compound  space group  functional  r2SCAN E_g w/o SOC [eV]
monoclinic Cs3ThF7  Cm  DFT (r2SCAN)  6.65
tetragonal Ba8Bi4O17  I4mm  DFT (r2SCAN)  1.20
tetragonal TlAlF4  I4/mcm  DFT (r2SCAN)  4.71
orthorhombic SrYAgSe3  Cmcm  DFT (r2SCAN)  1.75